Computed values

At the transition-state theory on optB88-vdW//r2SCAN+rVV10 level, the reaction OH* + Hacac → acac* + H2O (Hacac = acetylacetone (enol)) on native cobalt oxide, modelled as wurtzite CoO(0001) with 5.7 bridging OH/nm² (surface cell area 1.40 nm², p = 10 Pa) (remark: r2SCAN+rVV10 missed its lab check on sticking probabilities; this method nearly closes the oxide's gap) shows a log10(net TOF / s⁻¹) at 150 °C, without competing reactions of 4.4, a log10(net TOF / s⁻¹) at 250 °C, without competing reactions of 4.2, a log10(net TOF / s⁻¹) at 350 °C, without competing reactions of 3.7 and a log10(net TOF / s⁻¹) at 450 °C, without competing reactions of 3.2.

At the transition-state theory on optB88-vdW//r2SCAN+rVV10 level, the reaction HfCpCl3 → C5H4Cl3Hf* + H* (by C-H scission; HfCpCl3 = trichloro(cyclopentadienyl)hafnium) at a full inhibitor layer of butanethiol (bound by BuSH → C4H9* + S* + ½ H2; 2.7 per nm²) on bare W(110) slab (surface cell area 1.48 nm², p = 10 Pa) (remark: not checked against measurements; assumes that the H is carried off; the inhibitors move aside, over an unknown barrier; with estimated vibrations) shows a log10(net TOF / s⁻¹) at 150 °C, without competing reactions of -6.2, a log10(net TOF / s⁻¹) at 250 °C, without competing reactions of -5.4 and a log10(net TOF / s⁻¹) at 350 °C, without competing reactions of -4.8.

At the transition-state theory on rev-vdW-DF2//r2SCAN+rVV10 level, the reaction MoCl5 → MoCl4* + Cl* at a full inhibitor layer of benzenethiol (bound by PhSH → C6H5S* + ½ H2; 2.8 per nm²), less one molecule per cell, on clean (100) surface of TiN (surface cell area 1.78 nm², p = 10 Pa) (remark: not checked against measurements; an unconfirmed saddle; the inhibitors move aside, over an unknown barrier; the product can fall back, so it assumes a further step that takes 1 s; with estimated vibrations) shows a log10(net TOF / s⁻¹) at 250 °C, without competing reactions of -6.6, a log10(net TOF / s⁻¹) at 400 °C, without competing reactions of -5.0 and a log10(net TOF / s⁻¹) at 550 °C, without competing reactions of -4.0.

According to transition-state theory on HSE06-D3(BJ)//r2SCAN+rVV10, the reaction Mo(CO)6 → Mo(CO)5* + CO at a full inhibitor layer of CF3COOH (bound by CF3COOH + OH* → C2O2F3* + H2O; 3.6 per nm²), less one molecule per cell, on amorphous Al₂O₃ surface bearing 7.2 OH groups per nm² (surface cell area 1.11 nm², p = 10 Pa) (remark: not checked against measurements; one patch of a glass that a learned potential made; the slab has a lower form; with estimated vibrations) has a log10(net TOF / s⁻¹) at 150 °C, without competing reactions of -9.0, a log10(net TOF / s⁻¹) at 250 °C, without competing reactions of -7.2 and a log10(net TOF / s⁻¹) at 350 °C, without competing reactions of -6.0.

According to transition-state theory on r2SCAN+rVV10, the reaction [C2H3O2]* + HfCp2Cl2 → Cl* + [C2H3O2]Hf(C5H5)2Cl* (HfCp2Cl2 = dichlorobis(cyclopentadienyl)hafnium) at a full inhibitor layer of acetic acid (bound by AcOH + OH* → C2H3O2* + H2O; 6.7 per nm²), less one molecule per cell, on amorphous HfO₂ surface bearing 6.7 OH groups per nm² (surface cell area 1.19 nm², p = 10 Pa) (remark: not checked against measurements; an unconfirmed saddle; one patch of a glass that a learned potential made; the product can fall back, so it assumes a further step that takes 1 s; with estimated vibrations) has a log10(net TOF / s⁻¹) at 150 °C, without competing reactions of -16.8, a log10(net TOF / s⁻¹) at 250 °C, without competing reactions of -16.2 and a log10(net TOF / s⁻¹) at 350 °C, without competing reactions of -15.7.

According to transition-state theory on optB88-vdW//r2SCAN+rVV10, the reaction Ru(tmm)(CO)3 → C7H5O3Ru* + H* (by C-H scission; Ru(tmm)(CO)3 = tricarbonyl(trimethylenemethane)ruthenium) at a full inhibitor layer of isopropanol (bound by iPrOH → C3H7O* + ½ H2; 3.8 per nm²) on bare Ru(0001) slab (surface cell area 1.57 nm², p = 10 Pa) (remark: not checked against measurements; assumes that the H is carried off; with estimated vibrations) has a log10(net TOF / s⁻¹) at 150 °C, without competing reactions of -8.8, a log10(net TOF / s⁻¹) at 250 °C, without competing reactions of -7.3 and a log10(net TOF / s⁻¹) at 350 °C, without competing reactions of -6.3.

According to transition-state theory on r2SCAN+rVV10, the reaction O-[C3H9Si]* + MoCl5 → O-MoCl4* + [C3H9Si]Cl at a full inhibitor layer of (dimethylamino)trimethylsilane (bound by SiMe3(NMe2) + H* → SiC3H9* + C2H7N; 2.5 per nm²) on amorphous-like RuO₂ layer on Ru(0001) with 3.8 surface OH per nm² (modelling Ru's native oxide) (surface cell area 1.57 nm², p = 10 Pa) (remark: not checked against measurements; from a constrained structure, not a true saddle; one patch of a glass that a learned potential made; other bonds change too; with estimated vibrations) has a log10(net TOF / s⁻¹) at 250 °C, without competing reactions of -15.7, a log10(net TOF / s⁻¹) at 400 °C, without competing reactions of -12.7 and a log10(net TOF / s⁻¹) at 550 °C, without competing reactions of -10.7.

At the transition-state theory on ωB97M-V//r2SCAN+rVV10 level, the reaction O-[C6H15Si]* + Ru(EtCp)2 → O-Ru(EtCp)* + [C6H15Si]EtCp (Ru(EtCp)2 = bis(ethylcyclopentadienyl)ruthenium) at a full inhibitor layer of (tert-butyl)(dimethylamino)dimethylsilane (bound by SiMe2(tBu)(NMe2) + H* → SiC6H15* + C2H7N; 0.7 per nm²) on methylated amorphous SiO₂ with 2.8 Si-CH₃/nm² and 1.4 OH/nm² (model of SiOCH) (surface cell area 1.45 nm², p = 10 Pa) (remark: not checked against measurements; a structure isn't fully relaxed; from a constrained structure, not a true saddle; one patch of a glass that a learned potential made; the final products' energy is unknown; the slab may have a lower form; with estimated vibrations) shows a log10(net TOF / s⁻¹) at 150 °C, without competing reactions of -30.5, a log10(net TOF / s⁻¹) at 250 °C, without competing reactions of -24.9 and a log10(net TOF / s⁻¹) at 350 °C, without competing reactions of -21.1.